With PET-OMat-S (machine-learned potential), we obtain for a Znᵢ⁰ center in barium disilicide in P6/mmm, hexagonal (Ba-rich case, periodic cell with 36 atoms) a defect formation energy of 2.48 eV.
With PET-MAD-S 1.6 (machine-learned potential), we obtain for a neutral La interstitial in La2Ta2O5Se2 in I4/mmm (33-atom cell, from the pure elements) a defect formation energy of -1.78 eV.
With PET-MAD-S 1.6 (machine-learned potential), we obtain for a Vac_Bi⁰ center in Ca₄Bi₂Sb in I4̄2d, tetragonal (supercell size: 28 atoms, reference: pure elements) a defect formation energy of 0.97 eV.
Calculations on a Vac_La⁰ center in LaAgGa₆ in P4/mmm, tetragonal (supercell size: 32 atoms, reference: pure elements) with r2SCAN-L (remark: doubtful: it includes the strain energy of another functional's geometry) yield a defect formation energy of 3.49 eV.
With OFR2, we obtain for a Vac_C⁰ center in Ti₃AuC in Pm3̄m, cubic (supercell size: 40 atoms, reference: pure elements) (remark: doubtful: it includes the strain energy of another functional's geometry) a defect formation energy of 2.81 eV.
With TM, we obtain for a neutral Pd-on-Mn antisite in HfMnPd6 in P4/mmm (32-atom cell, from the pure elements) (remark: doubtful: it includes the strain energy of another functional's geometry) a defect formation energy of 0.99 eV.
With optB88-vdW, we obtain for a neutral Zr vacancy (site 1 of 2) in ScZr4Se8 in R-3m (26-atom cell, from the pure elements) (remark: doubtful: it includes the strain energy of another functional's geometry) a defect formation energy of 1.99 eV.
Calculations on a Vac_Au⁰ center (4-fold site) in Sr₃Mg₂Au₄Ga₂ in P3̄m1, trigonal (supercell size: 33 atoms, reference: pure elements) with r2SCAN+D3(BJ)+SOC (remark: doubtful: it includes the strain energy of another functional's geometry) yield a defect formation energy of 1.72 eV.